Computed values

We ran PET-OMat-S (machine-learned potential) on Li$_{2}$CAs$_{2}$ (I4/mmm, tetragonal) and found that its lowest optical phonon at the zone centre (negative if imaginary) is 50.57 cm⁻¹. When HgAl$_{2}$S$_{4}$ (Fd-3m, cubic) is calculated with LDA, the calculated band gap is 1.55 eV. We ran r²SCAN on MoAl$_{2}$ (P4/mmm, tetragonal) and found that its volume is 19.0 Å³ per atom. We ran PET-OMAD-S (machine-learned potential) on CdSnSeTe (P3m1, trigonal) and found that its elastic constant C44 is 12.19 GPa and its Poisson's ratio (Hill average) is 0.405.